Simulation summary

SrCd (space group Pm-3m) was studied in r2SCAN, where its density of states within about 0.2 eV of the Fermi level equals 0.686 states/eV per atom and its mean Fermi velocity equals 6.308 10⁵ m/s.
W3SiC4 (space group P-43m) (on the lattice of Sn3SiC4) was studied in r2SCAN, where its density of states within about 0.2 eV of the Fermi level equals 0.541 states/eV per atom.
Within LDA, Ta2Zr (space group I4/mmm, no. 139) (uniaxial strain ∥ [001]: +3%) is found to have a density of states within about 0.2 eV of the Fermi level of 1.308 states/eV per atom, an energy relative to the unstrained cell of 6.505 meV/atom and a uniaxial stress, positive in tension of 3.978 GPa.
A sheet of PdS6Ta2 (in-plane εxx = εyy = +3.2%) was studied in LDA, where its density of states within about 0.2 eV of the Fermi level equals 0.132 states/eV per atom, its energy relative to the unstrained cell equals 22.76 meV/atom and its mean in-plane stress, positive in tension equals 3.447 N/m.
B20 NiSi (space group P213) (-4.5% uniaxial strain along [111]) was studied in LDA (remark: doubtful: the k-mesh, or the interpolation on it, may be too coarse), where its density of states within about 0.2 eV of the Fermi level equals 0.348 states/eV per atom.
trizinc diantimonide (Zn3Sb2) (space group Pn-3m, no. 224) was studied in LDA (remark: doubtful), where its density of states within about 0.2 eV of the Fermi level equals 0.271 states/eV per atom.
rhodium aluminide (RhAl) (space group R-3m, no. 166) was studied in PBEsol, where its density of states within about 0.2 eV of the Fermi level equals 0.695 states/eV per atom and its mean Fermi velocity equals 5.305 10⁵ m/s.
Within PBE, NaNdO6Zr2 (space group Fm-3m, no. 225) (at a pressure of 15 GPa) is found to have a density of states within about 0.2 eV of the Fermi level of 0.818 states/eV per atom, a spin polarisation near the Fermi level of 92.92 % and a largest spin moment on one atom of 2.944 μB.
EuMnSb2 (space group I4/mmm, no. 139) was studied in PW91 (remark: not the ground state; doubtful), where its density of states within about 0.2 eV of the Fermi level equals 1.007 states/eV per atom and its spin polarisation near the Fermi level equals 29.28 %.
Cu4Ni (space group C2/m, no. 12) ((100) biaxial strain, ε = +0.5%) was studied in r2SCAN, where its density of states within about 0.2 eV of the Fermi level equals 0.413 states/eV per atom.
GeSi4Sn3 (space group P2, no. 3) (uniaxial strain ∥ [010]: +1%) was studied in PBEsol, where its density of states within about 0.2 eV of the Fermi level equals 0.043 states/eV per atom, its energy relative to the unstrained cell equals 0.598 meV/atom and its uniaxial stress, positive in tension equals 0.767 GPa.
CsGaSeTe (space group Pmm2, no. 25) was studied in PBE, where its density of states within about 0.2 eV of the Fermi level equals 0.127 states/eV per atom.
Within rev-vdW-DF2, ReS2Se2Ta (space group P3m1, no. 156) is found to have a density of states within about 0.2 eV of the Fermi level of 0.762 states/eV per atom.
HfSi2Ti (space group P2_1/m, no. 11) (uniaxial strain ∥ [010]: -1%) was studied in BLYP, where its density of states within about 0.2 eV of the Fermi level equals 0.276 states/eV per atom.
CuIn4 (space group C2/m, no. 12) was studied in PW91, where its density of states within about 0.2 eV of the Fermi level equals 0.442 states/eV per atom.
Within r2SCAN, Co3Cr (space group R-3m, no. 166) is found to have a density of states within about 0.2 eV of the Fermi level of 0.822 states/eV per atom, a mean Fermi velocity of 3.780 10⁵ m/s, a spin polarisation near the Fermi level of -17.63 % and a largest spin moment on one atom of 1.889 μB.